Calculated properties

According to r2SCAN+rVV10, the band of the Si-O stretch of OH bonded to Si (the lower in wavenumber of 2 such; 3 modes per cell) at the reacting site after the step Ge-O-H* + HfCl4 → Ge-O-HfCl3* + HCl (earlier: GeCl4 binds at O-H and loses Cl as HCl, then H2O replaces the grafted group's Cl with OH, releasing HCl (three times)) on α-cristobalite SiO2(101) with 4.9 single silanols per nm² (1.6 nm² cell) (remark: the product may have lower forms) has a bond length averaged over the stretching bonds of 1.626 Å, a longitudinal interatomic force constant (Cartesian IFC) of the bond of 26.3 eV/Å² and a relative weight of the specified vibration in the band of 71 %.
At the rev-vdW-DF2 level, the band of the antisymmetric Mo-F stretch of F bonded to Mo (3 modes per cell) at the reacting site before the step O-MoF5* + H2O → O-MoF4(OH)* + HF (earlier: MoF6 binds at O-H and loses F as HF) on α-Al2O3(0001) (hydroxylated, bridging OH: 15.3 nm⁻²) (supercell cross-section 1.4 nm²) shows a bond length averaged over the stretching bonds of 1.897 Å.
According to rev-vdW-DF2, the band of the C-F stretch of CF bonded to C and two F (one mode per cell) at the reacting site after the step OH* + CF3COOH → O2CCF3* + H2O on hydroxylated monoclinic HfO2(-111) with terminal and bridging OH densities of 2.3 and 2.3 nm⁻² respectively (supercell cross-section 1.3 nm²) (remark: the product may have lower forms) has a bond length averaged over the stretching bonds of 1.348 Å.
At the rev-vdW-DF2 level, the band of the C-C stretch of CH3 bonded to C (mixed with the wag of SiH2 bonded to N and O; the lower in wavenumber of 2 such; 2 modes per cell) at the reacting site before the step O-H* + O-SiH2(NEt2)* → (O)2SiH2* + HNEt2 (earlier: SiH2(NEt2)2 binds at O-H and loses NEt2 as HNEt2) on a-InGaZnO4 terminated by OH at an areal density of 6.9 nm⁻² (supercell cross-section 1.2 nm²) (remark: one small patch, and a learned potential made the glass) shows a bond length averaged over the stretching bonds of 1.526 Å.